DFT results

crystal & space group & case & theory & remark & specific surface energy [J/m²] & experiment \\
\hline
tetragonal Ca$_2$YZn$_3$ & P4/mmm, No. 123 & (1 1 0) facet, 5.0 Å thick layer & LDA & doubtful: it includes the strain energy of another functional's geometry & 0.92 & - \\
tetragonal Co$_2$ZnAl$_3$ & P4/mmm, No. 123 & (1 0 1) facet, 10.9 Å thick layer & N12 & doubtful: it includes the strain energy of another functional's geometry & 2.11 & - \\
tetragonal Cu$_4$Zn$_4$Al & I4/mmm, No. 139 & (1 1 0) facet, 11.0 Å thick layer & PBEsol & - & 1.49 & - \\
tetragonal Sc$_6$RuCo & I4/mmm, No. 139 & (1 0 0) facet, 6.7 Å thick layer & MACE-MPA-0 (machine-learned potential) & - & 1.19 & - \\
La4CoTe2 & I4/mmm & (100) surface, 12.1 Å film & PET-OMat-S (machine-learned potential) & - & 0.36 & - \\
tetragonal Ru$_2$ZnAl$_3$ & P4/mmm, No. 123 & (1 0 1) facet, 8.7 Å thick layer & PBEsol & - & 2.51 & - \\
cubic ScHfRhCo & F$\bar{4}$3m, No. 216 & (1 1 0) facet, 6.7 Å thick layer & PBEsol & - & 1.81 & - \\
cubic Al & P4$_1$32, No. 213 & (0 0 1) facet, 5.2 Å thick layer & EAM (force field) & - & 0.94 & Al (Fm-3m): mean surface energy = 0.98 J/m² (solid-vapor surface) \\
inverse trirutile Cr$_2$WO$_6$ & - & (1 0 0) facet, 6.8 Å thick layer & PBEsol & not the ground state & 1.31 & - \\
Zr2S & P-3m1 & (11-20) surface, 10.6 Å film & PBEsol & - & 1.82 & - \\
Ti4Co3 & P63/m & (0001) surface, 4.2 Å film & r²SCAN & - & 2.07 & - \\
tetragonal RuIr$_4$ & I4/m, No. 87 & (1 0 0) facet, 15.1 Å thick layer & r2SCAN+rVV10 & - & 4.03 & - \\
hexagonal TaCo$_6$Si$_6$ & P6/mmm, No. 191 & (10$\bar{1}$1) facet, 3.6 Å thick layer & HSE06 & doubtful: it includes the strain energy of another functional's geometry & 2.35 & - \\
hexagonal Hf$_4$AuZnN$_2$ & P$\bar{6}$m2, No. 187 & (11$\bar{2}$0) facet, 8.0 Å thick layer & HSE06 & doubtful: it includes the strain energy of another functional's geometry & 1.95 & - \\
monoclinic La$_3$Au$_4$Sn$_2$ & C2/m, No. 12 & (0 1 0) facet, 9.4 Å thick layer & HSE06 & doubtful: it includes the strain energy of another functional's geometry & 1.07 & - \\
CoNiAl6 & R3m & (11-20) surface, 5.5 Å film & EAM (force field) & - & 1.19 & - \\
Hg2Zn2S3Se & Cm & (010) surface, 6.0 Å film & PBEsol & - & 0.32 & - \\
tetragonal Ni$_7$GaAs$_2$ & I4/mmm, No. 139 & (1 0 0) facet, 3.6 Å thick layer & BEEF-vdW & doubtful: it includes the strain energy of another functional's geometry & 1.52 & - \\
Ni8InSn2 & Immm & (001) surface, 5.5 Å film & PET-OMat-S (machine-learned potential) & - & 1.76 & - \\
tetragonal CuAl$_8$ & I4/mmm, No. 139 & (1 0 0) facet, 8.4 Å thick layer & rev-vdW-DF2 & doubtful: it includes the strain energy of another functional's geometry & 1.11 & - \\
trigonal LaScPd$_2$Ga$_2$ & P$\bar{3}$m1, No. 164 & (10$\bar{1}$0) facet, 15.4 Å thick layer & PBEsol & - & 1.63 & - \\
Mg2Pb3S3Se2 & R-3m & (11-20) surface, 4.0 Å film & PET-MAD-S 1.6 (machine-learned potential) & - & 0.23 & - \\
tetragonal Ti$_3$TaCoAl$_5$ & P4mm, No. 99 & (1 1 0) facet, 4.0 Å thick layer & EAM (force field) & - & 1.29 & - \\
hexagonal Pd$_6$Ge$_2$Sb & P$\bar{6}$2m, No. 189 & (10$\bar{1}$0) facet, 18.5 Å thick layer & r²SCAN & - & 1.33 & - \\
rhombohedral Ni$_6$Ga$_8$Al & R$\bar{3}$, No. 148 & (0001) facet, 9.7 Å thick layer & PBEsol & - & 1.60 & - \\
orthorhombic Ca$_2$Ni & Cmcm, No. 63 & (0 0 1) facet, 6.0 Å thick layer & r²SCAN & - & 0.61 & - \\
Rb2LiTiCl6 & P-3m1 & (10-10) surface, 12.1 Å film & MACE-MPA-0 (machine-learned potential) & - & 0.11 & - \\
monoclinic AgSbTe$_2$ & C2/m, No. 12 & (0 1 0) facet, 6.5 Å thick layer & r²SCAN & - & 0.44 & - \\
cubic MgPd$_2$Cu & Fm$\bar{3}$m, No. 225 & (1 1 0) facet, 6.4 Å thick layer & r2SCAN+SOC & doubtful: it includes the strain energy of another functional's geometry & 1.43 & - \\
tetragonal La$_2$Sb & P4/nmm, No. 129 & (1 0 1) facet, 12.3 Å thick layer & HSE06 & doubtful: it includes the strain energy of another functional's geometry & 0.96 & - \\
Sc4Co2Au & R-3m & (0001) surface, 21.3 Å film & MS-B86bl & doubtful: it includes the strain energy of another functional's geometry & 1.15 & - \\
rhombohedral HgSnBi$_2$ & R$\bar{3}$m, No. 166 & (11$\bar{2}$0) facet, 4.4 Å thick layer & r2SCAN+rVV10 & doubtful: it includes the strain energy of another functional's geometry & 0.39 & - \\